Computed values

crystal, space group, functional, colour parameter L*, colour parameter a*, CIE b*, C*
CaLaAu4, I-4m2, r²SCAN, 76, -3, 4, 5
Hf6NbAl5, Cmmm, r²SCAN, 79, 2, 0.00, 2
Cu2ZnSbS4, I-42m, r²SCAN, 60, 3, -1, 3
Mg5Ir2AgIn2, P4/mbm, r²SCAN, 83, -1, 5, 5
YAuAl2, Cmcm, r²SCAN, 80, -2, 1, 2
rock salt ytterbium telluride, -, r2SCAN+rVV10, 52, 0.00, -5, 5
Ba2PtGa, P21/m, r²SCAN, 77, -6, 12, 14
Mg2AgIn, P4/mmm, r²SCAN, 92, -1, 0.00, 1
BaCuSb2, P4/nmm, r2SCAN+rVV10, 64, 21, 2, 21
Ba3Pd2As3, Cmcm, r2SCAN+rVV10, 67, 1, 0.00, 1
Ba2AgAu3As4, P-4m2, r²SCAN, 69, 1, -1, 2
Zr6SnTe, Pm-3, r²SCAN, 80, 0.00, 8, 8
Y3Pd20P6, Fm-3m, r²SCAN, 73, 3, 6, 7
ScCuAgGa, F-43m, r²SCAN, 79, -2, 14, 14
Y8AsP3Te3, R-3m, r2SCAN+rVV10, 57, 2, -7, 8
CrFe, P4/nmm, r²SCAN, 80, 2, 0.00, 2
silver sulfide, P212121, r²SCAN, 66, -2, -3, 4
Y6S5, C2/m, r²SCAN, 84, 0.00, 14, 14
Cu8Au4Ge, Pmm2, r²SCAN, 86, 1, 7, 7
LaRh2B2N, I4/mmm, r²SCAN, 75, -1, -1, 1
Ca2YMgO, P4/mmm, r²SCAN, 74, -1, -2, 2
Mg2Rh2Zn3, C2/m, r²SCAN, 79, -2, 13, 13
Ag4Sb3Se8, R-3m, r2SCAN+rVV10, 67, 0.00, -6, 6
Hf6GeSb2, P-62m, r²SCAN, 82, -6, 13, 14